Simulation summary

Within r2SCAN+rVV10, the etch step (*O)SiF3 + F(g) → *O• + SiF4(g) (F• breaking the last Si-O back bond, from the Si side; once the site has reacted with 2 HF) on α-cristobalite SiO2(101) with 4.9 F atoms per nm² (periodic surface cell, 1.63 nm² in area) (remark: not checked against measurements) is found to have an initial-state adsorption energy E_ads (negative values indicate binding) of -0.23 eV, a reaction energy at infinite separation of both reactants and products of -0.72 eV, a reaction energy from the separated reactants to the adsorbed products, before desorption of -1.14 eV and a product desorption energy of 0.41 eV.

The etch step (*Ge)SiHCl2 + HF(g) → *GeH + SiHCl2F(g) (HF breaking the last Si-Ge back bond) on H-Ge(111) surface with each top Ge atom singly terminated (simulation box with 1.25 nm² in-plane area) was studied in rev-vdW-DF2//r2SCAN+rVV10 (remark: not checked against measurements), where its binding energy of the reactant to the surface (negative if bound) equals -0.21 eV, its energy of reaction for infinitely separated reactants and products equals -0.80 eV, its reaction energy from separated reactants to adsorbed products equals -1.02 eV and its desorption energy of the gas-phase product equals 0.22 eV.

Within rev-vdW-DF2//r2SCAN+rVV10, the reaction Si-H* + SiH2(NHtBu)2 → Si-SiH2(NHtBu)* + tBuNH2 (ligand exchange on a hydrogen-ended surface) on H-terminated Si(100)-(2×1) with one H per dimer atom (simulation box cross-sectional area: 1.18 nm2) (remark: not checked against measurements) is found to have an initial-state adsorption energy ΔE_ads (negative if energetically favourable) of -0.60 eV, an energy of reaction ΔEr (reactants and products both separated) of 0.15 eV, a reaction energy ΔE at the best site sampled, with reactants and products at infinite separation of 0.07 eV, a reaction energy from isolated reactants to adsorbed products (before desorption) of -0.15 eV and a desorption energy of the gas-phase product of 0.31 eV.

The etch step (*N)2(*NH)Si(OCH3) + HF(g) → (*N)2(*NH)SiF + CH3OH(g) (HF replacing OCH3) on β-Si3N4(0001) with 6.0 NH2 and 6.0 NH per nm² (1.50 nm² cell) was studied in HSE06-D3(BJ)//r2SCAN+rVV10 (remark: not checked against measurements), where its binding energy of the reactant to the surface (negative if bound) equals -0.76 eV.